Calculated properties

GaN, Li-F pair (Li(Ga)–F(N)), charge +1, spin 1/2, about Cs symmetry, nucleus: Ga with 4 N at 1.92 to 1.96 Å, 1.95 Å from the atom with the most spin, mean of 2 alike by r²SCAN on HSE06 geometries (remark: the isotropic part lacks core polarization; in a test radical the isotropic part was over 25% off the all-electron value) → isotropic ⁶⁹Ga hyperfine coupling a -90.5 MHz, axial ⁶⁹Ga hyperfine coupling b (A∥ = a + 2b) 1.32 MHz